Mn (space group Fmmm), under 15 GPa pressure | PBEsol | magnetization M 0.00 Bohr magnetons per atom
MgFeClBr3, freestanding sheet | HSE03 | magnetization M 0.67 Bohr magnetons per atom
Fe3MnNi2B6 (space group Amm2) | PBE | magnetization M 0.52 Bohr magnetons per atom
CuCo2Ni (space group Pmm2), [100], [001] shear strain component = +2.25% | PBE | magnetization M 1.02 Bohr magnetons per atom
AgMnTaO4 (space group P4322) | r2SCAN | magnetization M 0.00 Bohr magnetons per atom
Sr2NiMoO6 (space group Fm-3m), +1% biaxial strain parallel to (001) | PBEsol | magnetization M 0.20 Bohr magnetons per atom
Fe2CrO4 (space group Imma) | r2SCAN | magnetization M 0.41 Bohr magnetons per atom [lab value: Fe2CrO4 (spinel, Fd-3m): saturation moment per atom = 0.343 μB (4 K)]
Mn2OTe (space group R-3m) | SCAN | magnetization M 0.00 Bohr magnetons per atom